First-principles data

formula & symmetry & case & theory & remark & N(E) within ~0.2 eV of EF [states/eV per atom] \\
\hline
(110)-oriented MgAgBi surface & F-43m, No. 216 & slab thickness = 7.0 Å & r2SCAN+SOC & doubtful & 0.143 \\